Calculated properties

Calculations on O-deficient site (V_O) with added N close to the a-HfO2/a-SiO2 interface (2.0 Å deep in a-HfO2, measured from interface 1) with DFT (r2SCAN) (remark: one site in one model; shallow levels aren't counted; the passivant doesn't stay bonded at the defect; the defect moves or rebonds away from this site; a nearby site is lower; a lower state of another sort isn't counted; includes a wider rearrangement of the stack; a more oxidized form may be more stable) yield a stable charge with the Fermi level at the VBM of amorphous HfO2 of 5 e and a stable charge with the Fermi level at the CBM of amorphous HfO2 of -1 e.
Calculations on Al substituting for Hf near the a-HfO2/a-Al2O3 interface (5.5 Å from interface 2 in a-HfO2, coordinated by 6 O) with hybrid DFT (HSE06) (remark: one site in one model; shallow levels aren't counted) yield a stable charge with the Fermi level at the VBM of amorphous HfO2 of 1 e and a stable charge with the Fermi level at the CBM of amorphous HfO2 of -1 e.